Computed values

F-atom loss on electron ionization of gaseous HfF4(NH3) (products: HfF3(NH3)⁺ + F + 2 e⁻) / r2SCAN-D4//ωB97X-D3(BJ) (remark: not checked against measurements) / thermochemical threshold energy at 0 K: 12.86 eV
I-atom loss on electron ionization of gaseous RuI4 (products: RuI3⁺ + I + 2 e⁻) / r2SCAN-D4//ωB97X-D3(BJ) (remark: not checked against measurements; includes a large, rough spin-orbit shift; a ground state's spin is unsure) / thermochemical threshold energy at 0 K: 10.04 eV
gas-phase O⁺ formation via e⁻ + MoO → Mo + O⁺ + 2e⁻ / PBE0-D3(BJ)//ωB97X-D3(BJ) (remark: not checked against measurements) / thermochemical threshold energy at 0 K: 18.87 eV
gas-phase dissociative ionization e⁻ + MoCl2(NMe2) → MoCl(NMe2) + Cl⁺ + 2 e⁻ / PBE0-D3(BJ)//ωB97X-D3(BJ) (remark: not checked against measurements) / thermochemical threshold energy at 0 K: 17.27 eV
gas-phase dissociative electron attachment e⁻ + TiCl3(SMe) → TiCl2(SMe) + Cl⁻ / PBE0-D3(BJ)//ωB97X-D3(BJ) (remark: not checked against measurements) / thermochemical threshold energy at 0 K: 0.46 eV
gas-phase dissociative ionization e⁻ + c-C4H7F → C4H6F⁺ (SMILES F[C]1CCC1) + H + 2 e⁻, parent molecule: fluorocyclobutane / B2GP-PLYP-D3(BJ)//ωB97X-D3(BJ) (remark: this method's mean absolute error is over its lab check's limit) / thermochemical threshold energy at 0 K: 11.19 eV
the gas-phase dissociative ionization e⁻ + ZnEt(OSiH3) → ZnEt⁺ + SiH3O + 2 e⁻ / PBE0-D3(BJ)//ωB97X-D3(BJ) (remark: not checked against measurements) / thermochemical threshold energy at 0 K: 11.41 eV
gas-phase dissociative electron attachment e⁻ + SiH2(nPr) → SiH(nPr) + H⁻ / r2SCAN-D4//ωB97X-D3(BJ) (remark: not checked against measurements) / thermochemical threshold energy at 0 K: 2.43 eV
gas-phase ion-pair formation e⁻ + InCl3(OMe2) → InCl2(OMe2)⁺ + Cl⁻ + e⁻ / B2GP-PLYP-D3(BJ)//ωB97X-D3(BJ) (remark: not checked against measurements) / thermochemical threshold energy at 0 K: 7.32 eV
gas-phase dissociative ionization e⁻ + BMe(AsH3) → BMe + AsH3⁺ + 2 e⁻ / PBE0-D3(BJ)//ωB97X-D3(BJ) (remark: not checked against measurements; a ground state's spin is unsure) / thermochemical threshold energy at 0 K: 9.87 eV
dissociative electron attachment to gas-phase SnHCl yielding SnCl⁻ + H / ωB97M-V//ωB97X-D3(BJ) (remark: not checked against measurements) / thermochemical threshold energy at 0 K: 1.20 eV
the gas-phase dissociative ionization e⁻ + Ni(acac) → Ni⁺ + acac + 2 e⁻, acac: acetylacetonato / ωB97M-V//ωB97X-D3(BJ) (remark: not checked against measurements) / thermochemical threshold energy at 0 K: 11.55 eV